Calculated properties

* CoCu3Al4 (P4/mmm): MACE-MPA-0 (machine-learned potential) volume 13 Å³/atom
* Cl2FSn (I4/mmm), in the PbCl2F lattice: DFT (r2SCAN) theoretical band gap 2.0 eV
* Ge2SiSn3 (P3m1): DFT (r2SCAN) lattice constant a 4.298 Å, lattice constant c 21.29 Å, density 5.164 g/cm³, mean distance to the nearest neighbour 2.595 Å
* Co3Ir3Ta2 (Pm): DFT (r2SCAN) (remark: doubtful: the cells may be in different spin or electronic states, so their differences needn't come from the stated change) density of states within about 0.2 eV of the Fermi level 0.611 states/eV per atom
* Al4As3GaN2 (R3m): DFT (r2SCAN) volume 18 Å³/atom
* AuCu3 (P4/nmm): DFT (PBEsol) formation energy 0.0 eV/atom; vs expt.: AuCu3 (phase not stated): formation enthalpy -27.5 kJ/mol (298 K)
* BaCa2Sn (Cmcm), -0.8% (001) biaxial strain: r2SCAN+D3(BJ)-ATM+SOC theoretical band gap 0.0 eV
* FeB-type manganese monoboride (Pnma), +0.75% (010) biaxial strain: DFT-LDA theoretical band gap 0.0 eV; vs expt.: unstrained MnB (Pnma): band gap 0 eV (a metal, no gap)
* Mg2PbSe2SnTe2 (P3m1), -3% (0001) biaxial strain: SCAN theoretical band gap 0.9 eV
* tetragonal N3Nb4: optB88-vdW density of states within about 0.2 eV of the Fermi level 0.405 states/eV per atom
* ZnGeF6 (zinc hexafluorogermanate) (P-31c): BEEF-vdW (remark: doubtful) hole mass (harmonic mean over directions) 4.492 m_e
* Aurivillius-phase barium bismuth tantalate (I4/mmm): SCAN onset of strong absorption (10 per μm) 3.861 eV, reflectance at 589 nm 18.54 %, refractive index at 589 nm 2.512, extinction coefficient at 589 nm 0.000, refractive index at 193 nm 2.197, extinction coefficient at 193 nm 1.727